{"compound": "HgZnSSe", "space_group": "#160", "system": "+3% biaxial strain in the (0001) plane, indexed on the ordered cell", "method": "PBE", "unit-cell edge length a [Å]": 4.229, "c lattice constant [Å]": 20.22}
{"compound": "Mg2Hg2ZnTe5", "space_group": "#8", "system": "neutral Mg interstitial (Mg_i), 30-atom cell, chemical potentials of the pure elements", "method": "PBEsol", "energy of formation [eV]": -0.40}
{"compound": "Mg3Cd2BeZn2S8", "space_group": "#35", "method": "PBE", "computed electronic band gap [eV]": 2.40}
{"compound": "Hf5ZrN6(100) surface", "space_group": "#12", "system": "thickness t = 6.8 Å", "method": "r²SCAN", "remark": "doubtful", "electron work function [eV]": 2.13}
{"compound": "ordered Si0.75Ge0.25O2", "space_group": "#71", "method": "SevenNet-0 (machine-learned potential)", "V/N [Å^3/atom]": 8.4}
{"compound": "rutile VO2(001) surface", "system": "thickness t = 7.1 Å", "method": "PBEsol", "electronic DOS in a window of about ±0.2 eV centered on the Fermi energy [states/eV per atom]": 0.465, "spin polarisation near the Fermi level [%]": 90.26, "largest atomic spin magnetic moment [μ_B]": 0.984}
{"compound": "ScTaPt2Ga2", "space_group": "#26", "system": "neutral Pt-site vacancy (VPt) (4-fold site), 24-atom cell, chemical potentials of the pure elements", "method": "vdW-DF-cx", "remark": "doubtful: it includes the strain energy of another functional's geometry", "energy of formation [eV]": 1.84}
{"compound": "Cu2Al3", "space_group": "#71", "system": "neutral Cu-site vacancy (VCu), simulation box of 35 atoms", "method": "PBE+D4", "electronic DOS in a window of about ±0.4 eV centered on the Fermi energy [states/eV per atom]": 0.352}
{"compound": "Li2TiO3(010) surface", "space_group": "#71", "system": "thickness t = 3.9 Å", "method": "PBEsol+U", "remark": "doubtful: it includes the strain energy of another functional's geometry", "specific surface energy [J/m²]": 0.65}
{"compound": "Ti2SiGe", "space_group": "P-6m2", "method": "optB88-vdW", "avg. Fermi velocity vF [10⁵ m/s]": 3.189}
{"compound": "Sc2In2AlGaN6", "space_group": "Pm", "method": "PBE", "remark": "doubtful", "electron effective mass [m0]": 0.46}
{"compound": "CuInO2(11-20) surface", "space_group": "#156", "system": "thickness t = 3.5 Å", "method": "PBE", "computed lowest direct band-gap energy E_dir [eV]": 0.979}